At the r2SCAN meta-GGA level, an O atom (bonded to 2 Ga and 1 Zn; 2.91 Å from the defect) at an O vacancy with one H 2.5 Å away (charge -1; as H on metal; the missing O was bonded to 2 Ga and 1 Zn; the metals nearest to the vacant site are Ga at 1.4 Å, Zn at 1.6 Å, Ga at 2.9 Å, Ga at 3.4 Å and Zn at 3.4 Å) in amorphous InGaZnO_x (In/Ga/Zn molar ratio 2/3/1) (remark: not checked against measurements; a learned potential made the glass; metals trap two of the electrons, and in HSE06 such forms are almost never as stable as charge +1; without the cell's charged background, about 0.2 eV higher per unit of positive charge; with the core hole its sign may differ) shows an initial-state O 1s binding-energy shift (relative to its element's mean in the defect-free film) of 0.42 eV and an initial-state O 1s binding-energy shift (relative to the same atom without the defect) of -0.16 eV.
According to B3LYP-D4/C-PCM, the reaction in which H2O2 keeps its own O–O bond while splitting the Sn–O bond of SnF3–OSi(OH)3 (a cluster model of tin silicate) in water (plus 3 explicit H2O, etchant conc. 1 M, route beginning with attachment of the incoming group to the metal) (remark: this method missed its lab check; the metal has fewer neighbors than in many solids, so may react far more easily than its film; the metal may hold too few waters; ωB97M-V's barriers on metals are below measured ones; forms with a further bridge, which can be much lower, were left out) has a Gibbs energy rise at 25 °C (between the two points that set ωB97M-V's barrier) of 71.8 kJ/mol.
At the r2SCAN with semicore states level, an O atom (bonded to 3 Ga at 1.78 to 1.94 Å) in amorphous indium gallium oxide with an atomic In:Ga ratio of 1:2 (no defects, quench #3) (remark: such values missed their lab check; a learned potential made the glass) shows a quadrupole coupling C_Q of ¹⁷O of 5.07 MHz.
According to HSE06 hybrid DFT, a defect pair of a Nb dopant on a Zr site and a Sc dopant on a Zr site in monoclinic ZrO2 (charge -1, spin 1/2, about C1 symmetry, nucleus: O with 1 Nb at 2.13 Å and 3 Zr at 2.16 to 2.28 Å, 2.13 Å from the atom with the most spin) (remark: the sign means little, as η is near 1) has a quadrupole coupling eQVzz/h of ¹⁷O of 1.15 MHz and a field-gradient asymmetry η of 0.90.
At the optB88-vdW//rev-vdW-DF2 level, MoO2Cl2(ads) → MoO2Cl(ads) + Cl(ads) on Mo(321) at a Si precoverage of 5.4 nm⁻² (1.11 nm² surface supercell) (remark: the same calculation in rev-vdW-DF2 missed its lab check on clean surfaces' barriers; the barrier may be too high, as the path starts above the reactants' lowest state) shows an energy of the transition state relative to the gas-phase reactant of -3.29 eV.
At the rev-vdW-DF2 level, the reaction Ni(tmeda)* → Ni* + tmeda* on Al-terminated Ni2Al3(10-11) (tmeda: tetramethylethylenediamine) (remark: this method puts whole depositions too far uphill) shows a reaction energy (each species adsorbed separately) of 0.19 eV.
According to optB86b-vdW on r2SCAN geometries, Cr_i migration in orthorhombic Mo2C (space group Pbcn, no. 60) (axes a < c < b) (remark: not checked against measurements) has a migration barrier (along [001]) of 0.93 eV, a migration barrier (in all three dimensions) of 1.35 eV and a solution energy at the highest saddle (against bulk Cr) of 4.98 eV.
At the RPBE on r2SCAN geometries level, Os diffusing by the vacancy mechanism in hexagonal NbN (space group P-6m2, no. 187) (substituting for N, as a complex with a vacant N site) (remark: not checked against measurements; activation energies built on it missed their lab check) shows a migration barrier (within the (001) plane) of 3.04 eV, a upper bound on the migration barrier (in all three dimensions) of 4.04 eV and a top of the highest hop in which the guest moves (above the lowest guest-vacancy pair) of 2.12 eV.
According to ωB97X-D3(BJ), the gas-phase ligand exchange Rh(acac)(cod) + SiH2Cl2 → RhH(cod) + SiHCl2OC(CH3)(CHC(CH3)(O)) (acac: acetylacetonate, cod: 1,5-cyclooctadiene) has a Rh-H distance (new bond in the first product) of 1.59 Å, a Rh-H Mayer bond order (new bond in the first product) of 0.89, a Hirshfeld charge on the Rh in the first product of 0.26 e, a Si-O distance (new bond in the second product) of 1.72 Å, a Si-O Mayer bond order (new bond in the second product) of 1.53 and a Hirshfeld charge on the Si in the second product of 0.37 e.
At the r2SCAN with semicore states level, an In atom (bonded to 6 O at 2.10 to 2.21 Å) in amorphous In-Ga-Zn oxide (In:Ga:Zn = 4:1:1) (defect-free, quenched sample 7) (remark: such values missed their lab check, which had only other elements; a learned potential made the glass) shows a quadrupole coupling C_Q of ¹¹⁵In of -96 MHz.
According to r2SCAN+rVV10, the monoclinic P21/c phase of HfO2 with 3.12 cat.% Sr, a compensating O-vacancy site fraction of 1.56% and an uncompensated one of 1.56% (zero external stress, random alloy modelled by one Hf31SrO62 SQS) has an effective coordination number of Sr of 5.1, a mean bond length of Sr of 2.445 Å, an effective coordination number of Hf of 6.5, a mean bond length of Hf of 2.122 Å, an effective coordination number of O of 3.4 and a mean bond length of O of 2.125 Å.
At the r2SCAN+rVV10//rev-vdW-DF2 level, the reaction CH3CHCH* → CH3CCH* + H* on Si-terminated Mo5Si3(110) (remark: not checked against measurements) shows a reaction energy (each species adsorbed separately) of -0.54 eV.